First-principles data

Formula & Symmetry & System & Method & Remark & Result & expt. \\
\hline
decomposition of surface-bound CH$_{2}$CH to C$_{2}$H$_{2}$* and H* on Ru/Si-terminated CsCl-type RuSi (110) & - & - & rev-vdW-DF2 & - & C-H bond length in the transition state (breaking bond) 1.63 Å; ν‡ (magnitude of the imaginary frequency, fixed slab) 626 cm^-1; transition-state net Bader charge of the adsorbate -0.98 e; ΔZPE‡ (forward) -0.11 eV & - \\
N3≡Ga• dangling bond near the SiO$_{2}$/GaN(1$\bar{1}$00) interface & - & 0.7 Å into the GaN from interface 2, total charge 0, reaction: Ga• + H2 → Ga-H + H & LC-ωPBE & one path at one site in one model; a doubtful saddle; no saddle lies above both ends; not checked against measurements & activation barrier in the forward direction 1.03 eV; reverse reaction barrier 0.00 eV & - \\
1,3-CHD* → cyclo[CH$_{2}$CHCHCHCHCH]* + H* on the W(110) surface & - & chd: 1,3-cyclohexadiene & harmonic transition-state theory on optB88-vdW//rev-vdW-DF2 & the same calculation in rev-vdW-DF2 missed its lab check on barriers & log10(k$_{f}$/s⁻¹) at 200 °C 11.7; log10(k$_{f}$/s⁻¹) at 300 °C 12.0; log10(k$_{f}$/s⁻¹) at 400 °C 12.2; 300 °C reverse rate constant per site at unit coverages, log10(k/s⁻¹) 6.2; log₁₀ of the surface reaction probability per collision from the gas phase at 300 °C 0.0 & - \\
InGaZnO$_{4}$ (amorphous, quench rate = 3 K/ps) & - & In atom (bonded to 6 O at 2.11 to 2.39 Å), sample 3, generated by quenching, no defect introduced & LAK on r2SCAN geometries & such values missed their lab check, which had only other elements; a learned potential made the glass; the sign means little, as η is near 1 & ¹¹⁵In quadrupolar coupling constant C_Q 200 MHz & - \\
bare (110)-oriented molybdenum surface & - & C atom (bonded to O and Ru, and to 3 Mo of the surface) of intact adsorbed RuCpEt(CO)2, surface coverage 0.89 nm⁻² & RPBE ΔSCF on r2SCAN+rVV10 geometries & not checked against measurements & core-level C 1s binding-energy shift (relative to C bonded to O and Ru in gaseous RuCpEt(CO)2, after adding the adsorbate-free surface's work function) -3.21 eV & - \\
ClF3 adsorbed on bare RuAl(110) & - & coverage 1.00 per nm², reacted: split into Cl (on Al and Ru), F (on Al and Ru) and 2 × F (on Al), 3 Cl-F bonds opened & r2SCAN+rVV10 & this method missed its lab check & reaction energy for chemisorption from the gas, with reaction at the surface (negative = exothermic) -11.61 eV & - \\
zinc blende carborundum & - & Be incorporated on the Si sublattice (Be$_{\mathrm{Si}}$), ground-state configuration in each charge state & DD-r2SCAN & the spin is unsure; not checked against measurements & (0/−1) CTL above the VBM 0.60 eV; pressure derivative of the (0/-1) level position above the valence-band maximum 0 meV/GPa; rate of change with pressure of E$_{C}$ − E$_{T}$ for the (0/-1) level -2 meV/GPa & SiC (phase not stated): defect level above the valence band 0.43 eV (for Be, acceptor, first of two levels, thermal activation energy at low concentration) \\
aqueous cleavage of the Ge-Ge bond of Ge(OH)2-Ge on an edge of a ten-atom cage cut from germanium and capped with H, as on a (100) face (a cluster model of germanium) by HF & - & with 3 extra explicit water molecules and 1 M etchant, via an associative route & ωB97M-V/SMD//B3LYP-D4 & this method missed its lab check; the change with temperature is unreliable; ωB97M-V's barriers for Ge and SiGe are far above those from measured etch rates & maximum Gibbs energy rise from the reactants or any minimum to a later transition state at 80 °C 132.6 kJ mol⁻¹; log10 of the Eyring rate constant per bond (s⁻¹) at 80 °C and 1 M etchant -6.7 & - \\
β-Ga2O3 (C2/m) with Cl on 2.78% of the O sites (1.6×10²¹ cm⁻³) & - & periodic array of neutral dopants, site beside 3 Ga (1 of them tetrahedral), at the undoped r2SCAN lattice, site symmetry m, no spin-orbit coupling & TASK on r2SCAN geometries & not checked against measurements & number of free electrons per dopant atom 1 & - \\
the gas-phase reaction PH2Br → PH + HBr & - & - & CCSD(T)//ωB97M-V & not checked against measurements; the products need a change of spin & ΔH‡ (298 K), one step 288.6 kJ mol⁻¹ & - \\
the reaction HCO* → CH* + O* on Ir(111) precovered with 7.8 O per nm² & - & 1.03 nm² cell & rev-vdW-DF2 & not checked against measurements & ΔE of reaction with adsorbates at infinite separation 0.85 eV & - \\
third transition state in the aqueous cleavage of the Si-O bond of Si(NH2)3-OSiH3 (a cluster model of silicon oxynitride) by H3PO4 & - & 3 further explicit waters, etchant at 1 mol/L, associative path; at this point: Si-O breaks & B3LYP-D4/C-PCM & - & distance between the central Si and the leaving O 2.440 Å; imaginary-mode frequency ν$_{i}$ (magnitude) 89 cm^-1 & - \\
N-decorated O vacancy near the interface of amorphous HfO$_{2}$ on amorphous In$_{2}$O$_{3}$ & - & 0.0 Å into the a-HfO$_{2}$ from interface 1 & HSE06 & one site in one model; a lower structure may be missing; includes a wider rearrangement of the stack; not checked against measurements & defect passivation energy, N$_{2}$ molecule reference, mid-gap Fermi level of amorphous In$_{2}$O$_{3}$ (negative = energy released) 1.20 eV; ΔE of the reaction defect + NH$_{3}$ → passivated defect + 3/2 H$_{2}$ at E$_{F}$ = midgap of amorphous In$_{2}$O$_{3}$ (ΔE < 0 exothermic) 2.31 eV & - \\
bare θ-TaN(0001), ending in Ta & - & - & RPBE & - & work function 4.92 eV & - \\
the gas-phase ion-pair formation e⁻ + tBu-dad → (CH3)3CNCHCNC(CH3)3⁺ + H⁻ + e⁻ & - & parent molecule: 1,4-di-tert-butyl-1,4-diazabutadiene & PBE0-D3(BJ)//ωB97X-D3(BJ) & not checked against measurements & thermochemical onset at 0 K 8.94 eV & - \\
host O atom near the interface of a-HfO$_{2}$ on a-InGa$_{3}$Zn$_{2}$O$_{8}$ & - & 5.8 Å into the amorphous HfO2 from interface 1, total charge +1, reaction: O-H → H on another O, sought towards the channel's middle & r2SCAN & one path at one site in one model; the reactants have a lower arrangement; only H's modes are counted; not checked against measurements & zero-point vibrational energy (ZPVE) correction to the forward barrier height, with H -0.145 eV; zero-point energy correction to the forward activation energy, with deuterium -0.103 eV; ΔZPE of the reverse barrier with hydrogen -0.137 eV; zero-point contribution to the barrier of the back reaction with deuterium -0.097 eV; zero-point energy of the products minus that of the reactants, with hydrogen -0.008 eV; ZPE correction to the reaction energy (D) -0.006 eV & - \\
bare TiN(100) & - & reaction [CH3S]* + Ru(EtCp)2 → EtCp* + [CH3S]Ru(EtCp) (Ru(EtCp)2 = bis(ethylcyclopentadienyl)ruthenium) at a full inhibitor layer of methanethiol (bound by MeSH → CH3S* + ½ H2; 6.2 per nm²), 1.78 nm² cell, gas at 10 Pa & transition-state theory on rev-vdW-DF2//r2SCAN+rVV10 & not checked against measurements; from a constrained structure, not a true saddle; its electronic state is in doubt; with estimated vibrations & k$_{B}$ T² d ln k/dT for the reaction from the adsorbed state at 250 °C 6.08 eV; base-10 logarithm of the unimolecular rate constant from the adsorbed state in s⁻¹ at 250 °C -45.1; log10 γ (γ = reaction probability per collision) at 250 °C -57.9 & - \\
MnP-type palladium monogermanide & Pnma, No. 62 & r²SCAN geometry, b < a < c setting & r2SCAN & - & G/A (ballistic) across (111) 0.516 ×10¹⁵ S/m² & - \\
polar orthorhombic (Pca21) ZrO2 with Ce on 6.25% of the cation sites & - & stress-free, one quasi-random Zr30Ce2O64 cell, uniform polarization reversal with oxygen crossing the cation planes, through Pbcm & PBEsol & the same calculation in r2SCAN+rVV10 missed its lab check; real films switch at far lower fields & intrinsic switching field from the maximum slope of the energy path, forward 13.9 MV/cm; intrinsic E$_{c}$ from the steepest slope of the path (backward) 13.9 MV/cm & - \\
an isolated pair of neutral F and La atoms & - & lowest electronic state found, relative to the separate atoms & scalar-relativistic PBE0 & not checked against measurements; the basis may hold a barely bound electron too tightly & pair interaction energy at an interatomic distance of 0.35 Å 2540.9 eV & - \\
layered hexagonal polymorph of Al$_{0.67}$Sc$_{0.33}$N (kept unbuckled) containing 4.17% magnesium in its cation sublattice and 4.17% oxygen in its anion sublattice & - & stress-free, Al$_{30}$Sc$_{16}$Mg$_{2}$N$_{46}$O$_{2}$ SQS supercell, one configuration & r2SCAN+rVV10 & the same calculation in HSE06 missed its lab check & computed band gap E$_{g}$ (counting any defect levels) 2.01 eV & - \\
reaction Mo(NH2)(Cp)* → Mo(NH2)* + (Cp)* on Mo/N-terminated β-Mo2N(001) & - & - & rev-vdW-DF2 & DFT didn't follow the whole path & Mo-C bond length in the transition state (breaking bond) 3.67 Å; ν‡ (magnitude of the imaginary frequency, fixed slab) 70 cm^-1; transition-state net Bader charge of the adsorbate -0.81 e; ΔZPE‡ (forward) -0.07 eV & - \\
monoclinic Al4 W1 & Cm, No. 8 & DFT-r2SCAN optimised structure, c$_{0}$ < a$_{0}$ < b$_{0}$ & PBEsol + Boltzmann transport with a constant mean free path & the same calculation in r2SCAN missed its lab check; the mean Hall coefficient's sign depends on the scattering that is assumed; so anisotropic that a polycrystal's value can lie far from the mean & directionally averaged low-field Hall coefficient R$_{0}$ at T = 295 K 4.82 ×10⁻¹⁰ m³/C & - \\
zinc blende Si$_{0.5}$Ge$_{0.5}$ & F$\bar{4}$3m, No. 216 & defect pair of a Si monovacancy and the H interstitial (V$_{\mathrm{Si}}$–H$_{\mathrm{i}}$), an ordered alloy, charge 0, spin 1/2, about Cs symmetry, nucleus: Ge with 3 Si at 2.39 to 2.40 Å, with the most spin & HSE06 & the isotropic part lacks core polarization & ⁷³Ge isotropic HF parameter a -155 MHz; uniaxial part (A∥ − A$_{iso}$)/2 of the Ge-73 hyperfine tensor -21.9 MHz & - \\